Simulation summary

a free pair of neutral silicon and cobalt atoms (lowest electronic state found) was studied in scalar-relativistic r2SCAN, where its HOMO level at 0.5 Å separation equals -4.99 eV, its HOMO level at 0.6 Å separation equals -4.85 eV, its HOMO level at 0.7 Å separation equals -5.24 eV, its HOMO level at 0.8 Å separation equals -4.83 eV, its HOMO level at 0.9 Å separation equals -3.96 eV and its HOMO level at 1 Å separation equals -3.60 eV.